First-principles data

RPBE gives Al5NiY(001) (space group P4/mmm, No. 123) (slab: large) an E_ads of OH (RPBE) of -1.21 eV.
HSE06 with spin-orbit coupling predicts that Bi4Pb5 (space group C2/m, No. 12) has a theoretical band-gap energy of 0.0 eV.